Calculated properties

an isolated pair of neutral Si and Sc atoms, lowest electronic state found, relative to the separate atoms by scalar-relativistic LDA (remark: not checked against measurements) => interaction energy at a separation of 0.15 Å 10303.4 eV, interaction energy at a separation of 0.2 Å 5897.0 eV, interaction energy at a separation of 0.25 Å 3724.2 eV, interaction energy at a separation of 0.3 Å 2553.9 eV, interaction energy at a separation of 0.35 Å 1782.2 eV, interaction energy at a separation of 0.4 Å 1251.2 eV
isolated system of one neutral mercury atom and one neutral bismuth atom, lowest-energy state found, with respect to the isolated atoms by scalar-relativistic MP2 (remark: not checked against measurements; lacks spin-orbit coupling, which matters here) => interaction energy at a separation of 2 Å 5.859 eV, interaction energy at a separation of 2.2 Å 2.490 eV, interaction energy at a separation of 2.4 Å 1.207 eV, interaction energy at a separation of 2.6 Å 0.569 eV, interaction energy at a separation of 2.8 Å 0.226 eV, interaction energy at a separation of 3 Å 0.068 eV
isolated system of one neutral tungsten atom and one neutral bismuth atom, lowest-energy state found, with respect to the isolated atoms by scalar-relativistic ωB97M-V (remark: not checked against measurements) => interaction energy at a separation of 0.45 Å 8058.8 eV, interaction energy at a separation of 0.5 Å 5590.3 eV, interaction energy at a separation of 0.6 Å 2894.8 eV, interaction energy at a separation of 0.7 Å 1617.1 eV, interaction energy at a separation of 0.8 Å 945.0 eV, interaction energy at a separation of 0.9 Å 573.3 eV
an isolated pair of neutral Sc and Os atoms, lowest electronic state found, relative to the separate atoms by scalar-relativistic CCSD(T) (remark: not checked against measurements; lacks spin-orbit coupling, which matters here; less sure, as one determinant describes the pair poorly) => interaction energy at a separation of 2 Å -3.204 eV
an isolated pair of neutral Sn and Hg atoms, lowest electronic state found, relative to the separate atoms by scalar-relativistic PBE0 (remark: not checked against measurements) => interaction energy at a separation of 0.4 Å 8674.4 eV, interaction energy at a separation of 0.45 Å 6058.5 eV, interaction energy at a separation of 0.5 Å 4382.6 eV, interaction energy at a separation of 0.6 Å 2461.9 eV, interaction energy at a separation of 0.7 Å 1425.6 eV, interaction energy at a separation of 0.8 Å 849.3 eV
an isolated pair of neutral Sc and Rb atoms, lowest electronic state found, relative to the separate atoms by scalar-relativistic PBE0 (remark: not checked against measurements) => interaction energy at a separation of 0.6 Å 790.9 eV, interaction energy at a separation of 0.7 Å 494.8 eV, interaction energy at a separation of 0.8 Å 318.6 eV, interaction energy at a separation of 0.9 Å 207.4 eV, interaction energy at a separation of 1 Å 136.9 eV, interaction energy at a separation of 1.1 Å 93.17 eV
isolated system of one neutral barium atom and one neutral thallium atom, lowest-energy state found, with respect to the isolated atoms by scalar-relativistic MP2 (remark: not checked against measurements) => interaction energy at a separation of 0.45 Å 6630.8 eV, interaction energy at a separation of 0.5 Å 4823.3 eV, interaction energy at a separation of 0.6 Å 2687.0 eV, interaction energy at a separation of 0.7 Å 1564.3 eV, interaction energy at a separation of 0.8 Å 959.6 eV, interaction energy at a separation of 0.9 Å 603.2 eV
an isolated pair of neutral Cr and Sb atoms, lowest electronic state found, relative to the separate atoms by scalar-relativistic PBE0 (remark: not checked against measurements) => interaction energy at a separation of 1.3 Å 47.86 eV, interaction energy at a separation of 1.4 Å 31.55 eV, interaction energy at a separation of 1.5 Å 20.71 eV, interaction energy at a separation of 1.6 Å 13.40 eV, interaction energy at a separation of 1.8 Å 4.828 eV, interaction energy at a separation of 2 Å 0.885 eV
isolated neutral Cu–Cu atom pair, lowest-energy state found, with respect to the isolated atoms by scalar-relativistic PBE0 (remark: not checked against measurements) => interaction energy at a separation of 2 Å -1.587 eV
isolated system of one neutral iodine atom and one neutral iridium atom, lowest-energy state found, with respect to the isolated atoms by scalar-relativistic CCSD(T) (remark: not checked against measurements; lacks spin-orbit coupling, which matters here) => interaction energy at a separation of 1.2 Å 137.7 eV, interaction energy at a separation of 1.3 Å 88.62 eV, interaction energy at a separation of 1.4 Å 56.03 eV, interaction energy at a separation of 1.5 Å 34.91 eV, interaction energy at a separation of 1.6 Å 21.16 eV, interaction energy at a separation of 1.8 Å 6.399 eV
isolated system of one neutral zirconium atom and one neutral palladium atom, lowest-energy state found, with respect to the isolated atoms by scalar-relativistic CCSD(T) (remark: not checked against measurements) => interaction energy at a separation of 0.9 Å 316.9 eV, interaction energy at a separation of 1 Å 190.1 eV, interaction energy at a separation of 1.1 Å 116.0 eV, interaction energy at a separation of 1.2 Å 71.40 eV, interaction energy at a separation of 1.3 Å 43.73 eV, interaction energy at a separation of 1.4 Å 25.94 eV
an isolated pair of neutral Ni and Sr atoms, lowest electronic state found, relative to the separate atoms by scalar-relativistic r2SCAN (remark: not checked against measurements) => interaction energy at a separation of 2 Å -1.237 eV
isolated system of one neutral neon atom and one neutral copper atom, lowest-energy state found, with respect to the isolated atoms by scalar-relativistic PBE0 (remark: not checked against measurements) => interaction energy at a separation of 1 Å 43.46 eV, interaction energy at a separation of 1.1 Å 26.04 eV, interaction energy at a separation of 1.2 Å 15.65 eV, interaction energy at a separation of 1.3 Å 9.505 eV, interaction energy at a separation of 1.4 Å 5.879 eV, interaction energy at a separation of 1.5 Å 3.726 eV
isolated system of one neutral beryllium atom and one neutral neon atom, lowest-energy state found, with respect to the isolated atoms by scalar-relativistic ωB97M-V (remark: not checked against measurements) => interaction energy at a separation of 0.6 Å 81.87 eV, interaction energy at a separation of 0.7 Å 46.21 eV, interaction energy at a separation of 0.8 Å 26.37 eV, interaction energy at a separation of 0.9 Å 15.36 eV, interaction energy at a separation of 1 Å 9.224 eV, interaction energy at a separation of 1.1 Å 5.790 eV
an isolated pair of neutral K and Pb atoms, lowest electronic state found, relative to the separate atoms by scalar-relativistic PBE0 (remark: not checked against measurements) => interaction energy at a separation of 0.7 Å 735.4 eV, interaction energy at a separation of 0.8 Å 449.5 eV, interaction energy at a separation of 0.9 Å 286.7 eV
isolated system of one neutral sulfur atom and one neutral vanadium atom, lowest-energy state found, with respect to the isolated atoms by scalar-relativistic Hartree-Fock (remark: not checked against measurements) => interaction energy at a separation of 0.2 Å 7161.4 eV, interaction energy at a separation of 0.25 Å 4604.5 eV, interaction energy at a separation of 0.3 Å 3051.1 eV, interaction energy at a separation of 0.35 Å 2075.1 eV, interaction energy at a separation of 0.4 Å 1464.5 eV, interaction energy at a separation of 0.45 Å 1070.2 eV